* NiPdSi2 in P4mm: LDA lowest optical phonon at the zone centre (negative if imaginary) 154.5 cm⁻¹
* C1 Hf6 N2 in P-31m, #162: SevenNet-0 (machine-learned potential) lowest optical phonon at the zone centre (negative if imaginary) 100.5 cm⁻¹
* Zr2AgNi3In2 in P-4m2: PBEsol lowest optical phonon at the zone centre (negative if imaginary) 50.68 cm⁻¹
* La2NiGa4Ge2 in I4/mmm: MACE-MPA-0 (machine-learned potential) lowest optical phonon at the zone centre (negative if imaginary) 52.21 cm⁻¹
* Co4 Mn1 Ti1 in F-43m, #216: PBEsol lowest optical phonon at the zone centre (negative if imaginary) 134.3 cm⁻¹
* Hf3Te2Se in R32: PBEsol lowest optical phonon at the zone centre (negative if imaginary) 91.38 cm⁻¹
* Co6 Mo1 Pt1 in P4/mmm, #123: PET-OMat-S (machine-learned potential) lowest optical phonon at the zone centre (negative if imaginary) 120.5 cm⁻¹
* Ag1 Au1 Cu2 in P4/mmm, #123: HSE12s lowest optical phonon at the zone centre (negative if imaginary) 93.88 cm⁻¹
* Ta2PdSb3 in P-4m2: PBEsol lowest optical phonon at the zone centre (negative if imaginary) 76.29 cm⁻¹
* Ge2 Ir2 Mg1 in Pmmn, #59: PET-MAD-S 1.6 (machine-learned potential) lowest optical phonon at the zone centre (negative if imaginary) 17.59 cm⁻¹
* As4 Ga3 In5 P4 in R3m, #160: PET-MAD-S 1.6 (machine-learned potential) lowest optical phonon at the zone centre (negative if imaginary) 26.85 cm⁻¹
* Sn4Zn2S3Se3 in C2/m: SevenNet-l3i5 (machine-learned potential) lowest optical phonon at the zone centre (negative if imaginary) -51.33 cm⁻¹
* Ag3 La4 Rh1 in Pmm2, #25: PBEsol lowest optical phonon at the zone centre (negative if imaginary) 22.33 cm⁻¹
* Ag1 Pd1 Sn4 in P4/mmm, #123: LDA lowest optical phonon at the zone centre (negative if imaginary) 49.42 cm⁻¹
* La4 Li3 Rh1 in Pmm2, #25: PET-MAD-S 1.6 (machine-learned potential) (remark: doubtful: it relaxed to a cell whose proportions differ from the given one's by over 8%) lowest optical phonon at the zone centre (negative if imaginary) 21.61 cm⁻¹
* Co5 Pt6 in Immm, #71: EAM (force field) (remark: doubtful: it relaxed to a cell whose proportions differ from the given one's by over 8%) lowest optical phonon at the zone centre (negative if imaginary) 44.48 cm⁻¹